Simulation summary

crystal & case & functional & remark & result \\
\hline
Zn_Si defect near the interface between amorphous SiO$_2$ and the amorphous InGaZnO$_4$ beneath it & site in the amorphous SiO$_2$ film, 0.8 Å off interface 2, CN = 4 (O) & HISS & one site in one model; includes a wider rearrangement of the stack; involves a charge at which the stack's own anions bond to each other; not converged with the cell's size; the same calculation in HSE06 missed its lab check & E(0/-2) − E$_V$, with E$_V$ of amorphous InGaZnO$_4$ 2.34 eV \\
C_O + F near the interface of amorphous Al$_2$O$_3$ on amorphous InGaZnO$_4$ & in the amorphous InGaZnO$_4$, 2.8 Å away from interface 1 & HISS & one site in one model; one charge is only metastable; includes a wider rearrangement of the stack; an unsure charge correction; the same calculation in HSE06 missed its lab check & E(+5/+4) − E$_V$, with E$_V$ of amorphous InGaZnO$_4$ 4.77 eV \\
interstitial-type O defect near the boundary of non-crystalline HfO$_2$ on non-crystalline InGaZnO$_4$ & 3.8 Å into amorphous HfO$_2$ from interface 1, bonded to 3 Hf at charge +2 and to 1 Ga + 2 Hf + 1 In at charge -2 & TASK & one site in one model; a metastable level in HSE06; the defect moves or rebonds away from this site; not converged with the cell's size; the same calculation in HSE06 missed its lab check & E(+2/+1) − E$_V$, with E$_V$ of amorphous InGaZnO$_4$ 1.04 eV \\